DFT results

1. CdZn<sub>5</sub>S<sub>4</sub>TeSe (Cm): PBE+D3(BJ) (remark: doubtful: it includes the strain energy of another functional's geometry) formation energy referenced to the Cm phases of CdZn<sub>5</sub>S<sub>4</sub>Te<sub>2</sub> and CdZn<sub>5</sub>S<sub>4</sub>Se<sub>2</sub> -2.174 meV atom⁻¹